1. gaseous Nb(NH2), name: amidoniobium: binary-encounter-Bethe (BEB) theory on Hartree-Fock orbitals with an ωB97M-V threshold (remark: not checked against measurements; Hartree-Fock's electronic state may differ from DFT's) total electron-impact ionization cross section at the peak 9.13 Å², electron energy at the peak of the ionisation cross section 60 eV
2. heavily doped SiGe (F-43m) with 3.12% substitution of Ge by Ga ([Ga] = 7.3×10²⁰ cm⁻³), ordered alloy, periodic dopants in charge state q = 0, undoped lattice parameters from r2SCAN, w/o SOC: LAK on r2SCAN geometries (remark: not checked against measurements) ratio of free-hole concentration to dopant concentration 1
3. EtCp adsorbed on Rh(211): RPBE//rev-vdW-DF2 (remark: the same calculation in rev-vdW-DF2 missed its lab check) ΔE_form (ref. CH4(g) and H2(g)) 6.85 eV
4. amorphous In-Zn oxide (In:Zn = 1:3), 12 non-hydroxyl O atoms (those within 4 Å of the defect) at interstitial H (charge +1; as a hydroxyl; nearest metals Zn at 2.3 Å, Zn at 2.4 Å, Zn at 2.4 Å, Zn at 2.6 Å and Zn at 2.6 Å): r2SCAN (remark: not checked against measurements; a learned potential made the glass; without the cell's charged background, about 0.2 eV higher per unit of positive charge) mean initial-state O 1s core-level shift (CLS) in binding energy vs. the same atoms without the defect 0.10 eV
5. pristine TaC(100), recoil ejection of C from the surface, 9.255 eV C recoil perpendicular to and away from the surface, outermost site, 5 C–Ta surface bonds, cell area 0.79 nm², 0 K, one run: r2SCAN molecular dynamics F_restoring on C at t = 51.16 fs 0.58 eV/Å, F_restoring on C at t = 66.25 fs 0.29 eV/Å
6. amorphous Si3N4 with 4.3 NH2 and 4.3 NH per nm², Mo(CO)6 adsorbed on a full inhibitor layer of methanesulfonic acid (bound by MeSO3H + NH2* → CH3SO3* + NH3; 3.4 per nm²), less one molecule per cell,, 1.16 nm² cell: transition-state theory on rev-vdW-DF2//r2SCAN+rVV10 (remark: not checked against measurements; one patch of a glass that a learned potential made; the slab has a lower form; with estimated vibrations) E_a(molecular desorption, 250 °C) in the Arrhenius rate law 0.47 eV, base-10 logarithm of the rate constant for desorption of the intact molecule in s⁻¹ at 150 °C 10.8, base-10 logarithm of the rate constant for desorption of the intact molecule in s⁻¹ at 250 °C 11.9, base-10 logarithm of the rate constant for desorption of the intact molecule in s⁻¹ at 350 °C 12.6
7. tetragonal YNi2P2 [No. 139], r²SCAN geometry: r2SCAN (ρ₀λ)_a, constant mean free path 17.5 ×10⁻¹⁶ Ω m², ρλ along the c axis at constant λ 12.9 ×10⁻¹⁶ Ω m², product of bulk resistivity and electron mean free path ρ_0λ (constant λ, conductivity averaged over directions) 15.6 ×10⁻¹⁶ Ω m²
8. cubic OsAl [No. 221], Al_Os: RPBE + dilute-defect thermodynamics with r2SCAN vibrations (remark: not checked against measurements; uses lower magnetic states in which it wasn't relaxed) base-10 logarithm of the equilibrium number of defects per lattice site at 400 °C in the stoichiometric compound -6.6, lg c_d at thermal equilibrium, 400 °C, +0.2 at.% Al off stoichiometry, c_d per lattice site -2.7, lg c_d at thermal equilibrium, 400 °C, +0.2 at.% Os off stoichiometry, c_d per lattice site -10.6
9. hydroxylated α-Al2O3(0001), with 15.3 bridging OH per nm², Ti atom (in Cl3Ti; bonded to 3 Cl, and to 3 O of the surface) of the adsorbed product of the step O-H* + TiCl4 → O-TiCl3* + HCl, coverage 0.73 per nm²: r2SCAN ΔSCF on r2SCAN+rVV10 geometries (remark: not checked against measurements; the product may have lower forms; less sure, as electrons probably drifted into a level that the hole pulls down; less sure for a transition metal in a compound) Ti 2p3/2 core-level shift with respect to Ti bound to 4 Cl atoms in gaseous TiCl4 -2.95 eV, core-hole screening part of the Ti 2p3/2 CLS relative to Ti coordinated to 4 Cl in an isolated TiCl4 molecule -1.24 eV
10. bare W(110) surface, WOCl4 adsorbed on a full inhibitor layer of butanethiol (bound by BuSH → C4H9* + S* + ½ H2; 2.7 per nm²), less one molecule per cell,, 1.48 nm² surface unit cell, gas-phase pressure of 10 Pa: transition-state theory on r2SCAN+rVV10 (remark: not checked against measurements; with estimated vibrations) log10 of the equilibrium site occupancy (fraction of sites) by the intact molecule at 400 °C, neglecting reactions 0.0
11. monoclinic HfO2, (Va_O + La_Hf) complex, charge -2, spin 1/2, on the O site with 3 Hf at a mean 2.08 Å, about C1 symmetry, nucleus: La with 7 O at 2.25 to 3.15 Å, part of the defect, 3.49 Å from the atom with the most spin: r2SCAN on HSE06 geometries (remark: hardly checked against measurements for such a metal; the isotropic part lacks core polarization) isotropic part of the ¹³⁹La hyperfine tensor -33.1 MHz, anisotropic HF constant b of ¹³⁹La (defined by A∥ = a + 2b) 6.15 MHz
12. a-In–Ga–Zn–O with cation ratio In:Ga:Zn = 2:2:1, O atom (bonded to 2 In, 1 Ga and 1 Zn; 2.99 Å from the defect) at interstitial H (charge +1; as a hydroxyl; nearest metals Ga at 2.3 Å, Ga at 2.3 Å, Zn at 2.4 Å, Zn at 2.5 Å and In at 2.6 Å): HSE06 on r2SCAN geometries (remark: such values missed their lab check; a learned potential made the glass; includes a lasting rearrangement of the glass) C_Q(¹⁷O) -2.13 MHz
13. Cl-covered Si(001)-2×1 with rebonded SB steps, reaction GeH4(g) + Cl* → H* + GeH3Cl(g) (exchange with a surface group; the two bonds swap partners) at a surface Si atom that is rebonded to a step, periodic surface cell, 4.73 nm²: rev-vdW-DF2//r2SCAN+rVV10 (remark: not checked against measurements) pre-reaction adsorption energy, negative when bound -0.23 eV, overall reaction energy, from separated reactants to separated products 0.25 eV, reaction energy from separated reactants to adsorbed products, before desorption 0.12 eV, energy of desorption of the gaseous product 0.12 eV
14. reaction Al(C2H5)3Cl* + RuCl3* → Al(C2H5)2Cl* + Ru(C2H5)Cl3* on the Al-terminated RuAl(100) surface: harmonic transition-state theory on RPBE//rev-vdW-DF2 (remark: a pose with a barely broken bond is lower; a bond is so stretched that an adsorbate may be little more than its pieces; close to its periodic image, so may depend on the cell's size; the barrier may be far too high, as the path may not begin at the reactant's lowest pose; only an estimate, as no saddle converged) log10 of the forward rate constant in s⁻¹ at 200 °C, per site at unit coverages -9.4, log10 of the forward rate constant in s⁻¹ at 300 °C, per site at unit coverages -6.0, log10 of the forward rate constant in s⁻¹ at 400 °C, per site at unit coverages -3.7
15. electron-attachment-induced ligand dissociation of gaseous GaH3(thf) into GaH3⁻ and THF, thf: tetrahydrofuran: B2GP-PLYP-D3(BJ)//ωB97X-D3(BJ) (remark: not checked against measurements) thermochemical reaction threshold ΔE(0 K) 0.54 eV
16. SiO2-covered 4H-SiC(11-20), Si dangling bond (backed by three C) with added F (charge +1; spin moment 1 μB; at the interface; nearest its centre are F at 0.8 Å, Si at 0.8 Å and C at 2.2 Å) in a stack: PBEsol on HSE06 geometries (remark: atoms' shifts narrowly missed their lab check; one small model of the interface; includes a wider rearrangement of the stack) Si 2p ΔBE due to the defect (initial state, single atom, r = 0.8 Å from the defect centre) 1.11 eV, C 1s ΔBE due to the defect (initial state, single atom, r = 2.2 Å from the defect centre) 0.45 eV, defect-induced C 1s BE shift without final-state effects (one atom 2.3 Å from the defect center, lower signed value of the 2 site types there) 0.56 eV, initial-state C 1s BE shift due to the defect for the atom with the higher of 2 distinct values 2.3 Å from its center 0.86 eV, O 1s ΔBE due to the defect (initial state, single atom, r = 2.8 Å from the defect centre) 0.96 eV, Si 2p ΔBE due to the defect (initial state, single atom, r = 3.1 Å from the defect centre) 1.23 eV
17. gas-phase EI fragmentation pathway AsI3 + e⁻ → AsI2 + I⁺ + 2e⁻: PBE0-D3(BJ)//ωB97X-D3(BJ) (remark: not checked against measurements) thermochemical reaction threshold ΔE(0 K) 12.28 eV
18. gas-phase dissociative ionization e⁻ + Pt(CO)2(SMe2) → Pt(CO)2 + Me2S⁺ + 2 e⁻: ωB97M-V//ωB97X-D3(BJ) (remark: not checked against measurements) thermochemical reaction threshold ΔE(0 K) 9.30 eV
19. C at the Σ3 (111)[1-10] STGB in bcc Mo, solute coverage of 1.45 nm⁻²: r2SCAN (remark: this method missed its lab check) segregation energy at the most stable site, relative to the most stable site in bulk Mo (negative = bound) -2.44 eV
20. methylated amorphous SiO2 (a model of SiOCH), with 2.8 Si-CH3 and 1.4 OH per nm², tris(tert-butoxy)(hydroxy)silane adsorbed, 1.45 nm² cell, gas at 10 Pa: transition-state theory on rev-vdW-DF2//r2SCAN+rVV10 (remark: not checked against measurements; one patch of a glass that a learned potential made; the slab may have a lower form) log10 of the equilibrium site occupancy (fraction of sites) by the intact molecule at 250 °C, neglecting reactions -7.2
21. bare Ru(0001) surface, reaction RuCp2 → C10H9Ru* + H* (by C-H scission; RuCp2 = bis(cyclopentadienyl)ruthenium) at a full inhibitor layer of butanal (bound by butanal → C4H7O* + ½ H2; 3.8 per nm²), 1.57 nm² surface unit cell, gas-phase pressure of 10 Pa: transition-state theory on optB88-vdW//r2SCAN+rVV10 (remark: not checked against measurements; the inhibitors move aside, over an unknown barrier; with estimated vibrations) Arrhenius activation energy of the surface reaction starting from the adsorbed state at 250 °C 1.65 eV, log10 k_fwd (k_fwd in s⁻¹, adsorbed reactant) at 250 °C -3.8, base-10 logarithm of the reverse rate coefficient in s⁻¹ at 250 °C 0.1, log10 of the reaction probability per impingement at T = 250 °C -13.3
22. gaseous Al(NCO), name: (isocyanato)aluminium: ωB97M-V//ωB97X-D3(BJ) Al 3s contribution to the orbital from which the electron is removed in vertical ionisation 74 %, Al 3p contribution to the orbital from which the electron is removed in vertical ionisation 14 %, N 2s contribution to the orbital from which the electron is removed in vertical ionisation 5 %, RMS radius of the vertically ionized orbital 1.5 angstrom
23. amorphous In-Ga-Zn oxide (In:Ga:Zn = 1:1:2), Zn atom (bonded to 4 O; 3.23 Å from the defect) at an O vacancy holding one H (charge +1; as H on metal; the missing O was bonded to 1 In, 1 Ga and 1 Zn; nearest metals Ga at 1.6 Å, In at 2.1 Å, Zn at 2.4 Å, Zn at 3.2 Å and Zn at 3.3 Å): r2SCAN (remark: not checked against measurements; a learned potential made the glass; without the cell's charged background, about 0.2 eV higher per unit of positive charge; with the core hole its sign may differ) initial-state contribution to the Zn 1s binding energy shift from the average over Zn atoms in the defect-free film 0.39 eV, Zn 1s binding energy shift in the initial-state approximation, relative to the same atom without the defect 0.16 eV
24. ordinary Si–Si bond in the vicinity of the Si(001)/Si4O5N2 interface, in the silicon, 1.0 Å away from interface 1: HISS (remark: one site in one model; one charge is only metastable; the same calculation in HSE06 missed its lab check) (+2/0) charge transition level above the Si VBM -0.54 eV